Calculated properties

compound  case  method  remark  result
hydroxylated (-111) surface of monoclinic HfO2 (2.3 terminal OH/nm², 2.3 bridging OH/nm², 2.3 H2O/nm²)  C atom (in C6H19HfN3; bonded to 3 H and N; C-N 1.46 Å; one of 4 alike) of reacted Hf(NMe2)4 (split into C6H19HfN3 (with H from the slab, on Hf and O) and C2H7N (with H from the slab, with no bond to the surface)), coverage 0.76 per nm²  r2SCAN ΔSCF on r2SCAN+rVV10 geometries  not checked against measurements; other products may be lower  core-level C 1s binding-energy shift relative to C bonded to 3 H and N in gaseous Hf(NMe2)4, a mean over 8 such atoms -1.00 eV; initial-state C 1s binding energy shift vs. C bonded to 3 H and N in gas-phase Hf(NMe2)4, mean of 8 such atoms 0.25 eV; final-state relaxation contribution to the C 1s BE shift with respect to C bonded to 3 H and N in the gas-phase tetrakis(dimethylamido)hafnium molecule, averaged over 8 such atoms -1.25 eV
clean W(110)  C atom (bonded to 3 H and C; one of 4 alike) of intact adsorbed Hf(NEtMe)4, coverage 0.67 per nm²  PBEsol ΔSCF on r2SCAN+rVV10 geometries  not checked against measurements; the hole is probably overscreened in this small cell; a charge-transfer final state, so the main line may lie higher  core-level C 1s binding-energy shift (relative to C bonded to 3 H and C in gaseous Hf(NEtMe)4, after adding the adsorbate-free surface's work function) 0.15 eV
(101) face of alpha-cristobalite SiO2 with 2.4 O-bound trimethylsilyl groups and 2.4 OH groups per square nanometre  C atom (in a molecule with no bond to the surface; bonded to H and 2 C; one of 3 alike) of intact adsorbed pyridine, coverage 0.61 per nm²  HSE06 ΔSCF on r2SCAN+rVV10 geometries  not checked against measurements; one of several forms of this termination  C 1s core-level shift with respect to C with H and 2 C neighbors in free pyridine, mean over 3 such atoms -0.34 eV
(0001)-oriented α-Al2O3 with its surface hydroxylated to 15.3 bridging OH per nm²  C atom (in a molecule with no bond to the surface; bonded to 3 H and C; one of 4 alike) of intact adsorbed Si(OEt)4, coverage 0.73 per nm²  r2SCAN ΔSCF on r2SCAN+rVV10 geometries  not checked against measurements  C 1s chemical shift with respect to C bonded to 3 H and C in tetraethoxysilane vapor -0.81 eV; initial-state part of the C 1s shift (relative to C bonded to 3 H and C in gaseous Si(OEt)4) 0.01 eV; final-state (screening) part of the C 1s shift (relative to C bonded to 3 H and C in gaseous Si(OEt)4) -0.82 eV
SiO2 on 4H-SiC(1-100)  C atom (bonded to 4 Si at 1.84 to 1.93 Å; 2.1 Å from the defect's centre; 2.9 Å into the 4H-SiC from the interface) at interstitial H (charge -1; 1.7 Å into the 4H-SiC from the interface) in a stack  HSE06 ΔSCF  atoms' shifts narrowly missed their lab check; one small model of the interface  ΔBE (C 1s, same atom, with defect minus without) -0.65 eV
bare In0.5Ga0.5As(110) surface  C atom (bonded to H and 2 C) of intact adsorbed hexafluoroacetylacetone (enol), coverage 0.69 per nm²  HSE06 ΔSCF on r2SCAN+rVV10 geometries  not checked against measurements; the alloy is an ordered stand-in  C 1s core-level shift relative to C bonded to H and 2 C in gas-phase Hhfac -2.63 eV
Si0.5Ge0.5(100)-2×1 with 1 ML of H (one on every dimer atom)  C atom (in C2H2; bonded to H and C, and to Ge of the surface) of reacted C2H2 (inserted into a surface Ge-Si bond), coverage 0.82 per nm²  PBEsol ΔSCF on r2SCAN+rVV10 geometries  not checked against measurements; one random arrangement of the alloy; other products may be lower; less sure, as electrons probably drifted into a level that the hole pulls down  C 1s core-level shift with respect to C bound to H and another C in gaseous C2H2 -2.90 eV
amorphous InGaZnO4 with a surface OH density of 6.9 nm⁻²  C atom (bonded to H and 2 C, and to Zn of the surface) of intact adsorbed Pt(MeCp)Me3, coverage 0.86 per nm²  PBEsol ΔSCF on r2SCAN+rVV10 geometries  not checked against measurements; one small patch, and a learned potential made the glass; the surface is metastable, as it has a lower form; partly dissociated, with a bond stretched by over 18%; a bond of the surface opens  core-level C 1s binding-energy shift (relative to C bonded to H, 2 C and Pt in gaseous Pt(MeCp)Me3, 1.41, 1.43 and 2.33 Å from its heavy neighbours) -1.46 eV
OH-terminated m-ZrO2(-111) (4.5 bridging OH nm⁻²)  C atom (bonded to 3 H and C; C-C 1.52 Å) of intact adsorbed GaEt3, coverage 0.75 per nm²  r2SCAN ΔSCF on r2SCAN+rVV10 geometries  not checked against measurements; a bond of the surface opens  C 1s core-level shift (CLS) referenced to the C atom with 3 H and one C as neighbors in an isolated GaEt3 molecule -0.94 eV; initial-state part of the C 1s shift (relative to C bonded to 3 H and C in gaseous GaEt3) 0.23 eV; final-state C 1s core-level shift contribution relative to the C bonded to 3 H and C in free GaEt3 molecules -1.17 eV
Mo(110) with half a monolayer of O adsorbed at three-fold hollows in a (2×1) pattern  C atom (in C9H17N2Zr; bonded to H, 2 C and Zr; one of 5 alike) of reacted ZrCp(NMe2)3 (split into C9H17N2Zr (on Mo and O) and C2H6N (on Mo)), coverage 0.89 per nm²  RPBE ΔSCF on r2SCAN+rVV10 geometries  not checked against measurements; other products may be lower  core-level C 1s binding-energy shift (relative to C bonded to H, 2 C and Zr in gaseous ZrCp(NMe2)3, after adding the adsorbate-free surface's work function) 0.03 eV
clean wz-ZnO(10-10) surface  C atom (in C4H12NSi; bonded to 2 H, N and C; one of 2 alike) of the adsorbed product of the step SiH2(NEt2)2 → SiH2(NEt2)* + NEt2*, coverage 0.75 per nm²  PBEsol ΔSCF on r2SCAN+rVV10 geometries  not checked against measurements; the product may have lower forms  core-level C 1s binding-energy shift relative to C bonded to 2 H, N and C in gaseous SiH2(NEt2)2 0.12 eV
clean Ta(110)  C atom (in C14H17Ru; bonded to H and 2 C, and to 2 Ta of the surface) of reacted Ru(EtCp)2 (split into C14H17Ru (on Ta) and H (on Ta)), coverage 0.81 per nm²  PBEsol ΔSCF on r2SCAN+rVV10 geometries  not checked against measurements; other products may be lower  core-level C 1s binding-energy shift (relative to C bonded to H, 2 C and Ru in gaseous Ru(EtCp)2, the lower in binding energy of 2 such, after adding the adsorbate-free surface's work function) -0.53 eV